[PBE-D4] Cu on framework Ga in siliceous CHA zeolite with 4 Ge: magnitude of the CO adsorption energy = 125 kJ/mol, magnitude of the N2 adsorption energy = 49.1 kJ/mol, magnitude of the CO2 adsorption energy = 37.1 kJ/mol, limiting pore diameter = 3.0 Å